| formula | space group | system | functional | result |
|---|---|---|---|---|
| Co$_8$NbTa$_2$Ti | Pmm2 | - | r²SCAN | unit-cell parameter a 4.764 Å; b lattice parameter 4.770 Å; lattice parameter c 6.736 Å |
| SnSb11 | P3m1 | Ga substituting for Sn, 1 in 4 | r²SCAN | unit-cell parameter a 4.305 Å; lattice parameter c 23.38 Å; mean dopant–neighbour distance over the 6 closest atoms 3.195 Å; ΔV$_{atom}$/V$_{atom}$ -0.094 % |